Crystal, System, Functional, Mean tungsten–carboxyl oxygen bond length [Å], Mean tungsten–amine nitrogen bond length [Å], Average W=O bond length [Å], Mean W–OH bond distance [Å], Number of H-bonds donated by the solute to the outer waters, Number of hydrogen bonds accepted from outer-sphere water molecules
[WO3(C2H4NO2)(OH)]²⁻ anion in water, "octahedral, singlet, ligand bound by 1 amine N and 1 carboxyl O; ligand, in any protonation state: glycinate", B3LYP-D4/C-PCM with 12 explicit outer waters, 2.253, 2.352, 1.791, 2.040, 2, 9